Calculated properties

- α-cristobalite SiO2(101) terminated by 4.9 non-geminal single silanol groups per nm², reaction O-H* + ZrCl4 → O-ZrCl3* + HCl (first ligand exchange), slab model with a 1.63 nm² lateral cell: RPBE//r2SCAN+rVV10 (remark: not checked against measurements) energy of adsorption before reaction, with negative values for bound states 0.19 eV, ΔE_rxn from the separated reactants to the separated products 0.43 eV, reaction energy at the most stable site found, from separated reactants to separated products 0.16 eV, ΔE_rxn from the separated reactants to the adsorbed products, prior to desorption 0.55 eV, energy of desorption of the gaseous product -0.12 eV
- clean Si(111)-2×2 with adatoms, reaction BCl3(g) → BCl2* + Cl* (dissociative adsorption; BCl2 goes to the Si rest atom and Cl to the Si adatom) at an adatom and the nearest rest atom (bare Si and bare Si), simulation box cross-sectional area: 1.54 nm2: HSE06-D3(BJ)//r2SCAN+rVV10 (remark: not checked against measurements) energy change on reactant adsorption (adsorbed minus separated) -1.55 eV, reaction energy relative to the separated reactants -2.33 eV
- Ge(100) 2×1 with both atoms of every dimer bearing one Cl, etch step H(g) → H (on its neighbour Ge), with the surface's Ge-Ge parted (the first reaction of H• near the Ge-Ge back bond of (*Ge)2GeCl2; once the site has reacted with 1 Cl2), periodic surface cell, 1.28 nm² in area: r2SCAN+rVV10 (remark: not checked against measurements; includes the strain of a crowded layer) energy of adsorption before the reaction step (negative if bound) -0.08 eV, reaction energy from the separated reactants to the product -1.08 eV